HfTi$_{2}$Hg$_{4}$ [No. 107] by r2SCAN (remark: the magnetic order is undecided) => net spin moment 0.00 μB/atom
CsRb2Bi2Nb3O12 [R-3m] by r2SCAN => cell volume per atom 19.7 Å^3/atom
Hf5TiC6 [P4/mmm] by r2SCAN => ΔE$_{f}$ -1.04 eV per atom
Sn3Ta4O16 [I-43m] by HSE06 => ΔE$_{f}$ -2.29 eV per atom
KTaSi$_{2}$O$_{7}$ [No. 100], point defect $\mathrm{H_{i}}$ by the study of a defect (r²SCAN, against HSE06's band edges, with one trapped carrier's self-interaction removed) => defect formation energy for a midgap Fermi level, minimized over the allowed atomic chemical potentials 0.13 eV
Ag$_{2}$S [No. 63] by r2SCAN => bulk modulus K 36 GPa
ScNiAl$_{2}$ [No. 63], pair: Al Ni by PET-OMATPES scaled to r²SCAN, in a cluster expansion on structures that the potential relaxed and DFT didn't (remark: or higher) => order–disorder temperature T$_{OD}$ from a cluster expansion fitted to ML-potential energies and scaled to DFT 4000 K, temperature of complete disorder from a cluster expansion fitted to a machine-learned potential and scaled to DFT 4000 K
Ta$_{17}$Se$_{4}$S$_{3}$ [No. 99] by r2SCAN => ρ 13.27 g/cm^3, energy relative to competing phases 105 meV per atom, cohesive energy (E$_{coh}$) 6.87 eV per atom, electronic DOS g(E$_{F}$) 0.51 per eV per atom
Ta4RhPt7 [C2], (10-1) surface by r2SCAN => vacuum work function 4.86 eV
Cs$_{2}$LiCuTeSe [No. 129] by a learned potential, on slabs that it relaxed and DFT didn't => mean surface energy γ of the equilibrium morphology (slabs relaxed by ML force field, not by DFT) 0.23 J/m², area fraction of the dominant facet family in the Wulff shape (MLIP-relaxed slabs, no DFT relaxation) 44 %, flatness of the Wulff construction from slabs optimized with a machine-learned interatomic potential and not with DFT 1.84, Wulff shape elongation (MLIP-relaxed slabs, no DFT relaxation) 1, Wulff particle sphericity Ψ (surface slabs relaxed by a machine-learning force field, not DFT) 0.85
Sr$_{2}$GeSe$_{2}$S$_{2}$ [No. 40] by r²SCAN+rVV10 => ΔE$_{f}$ -1.60 eV per atom
Sc10C5Sb4HF [P3m1] by r2SCAN => rigidity modulus 65 GPa, modulus of elasticity 163 GPa
Hg$_{2}$CdBe$_{3}$Te$_{6}$ [No. 122] by r²SCAN+rVV10 => rigidity modulus 25 GPa, modulus of elasticity 64 GPa
Ag2CuAl2V3O12 [C2/c] by r²SCAN+rVV10 => ΔE$_{f}$ -2.25 eV per atom
ordered GaAl$_{2}$O$_{5}$ [No. 58] by HSE06 => calculated direct gap E$_{g}$^dir 5.70 eV, calculated band gap with SOC 5.67 eV
AlP [No. 223] by r2SCAN => net spin moment 0.00 μB/atom